First-principles data

With PBE, we obtain for NbTaK₂O₆ [I4mm, no. 107] (remark: doubtful: it includes the strain energy of another functional's geometry) an alloy formation enthalpy from the P4mm parent compounds KNbO₃ and KTaO₃ of 3.287 meV per atom.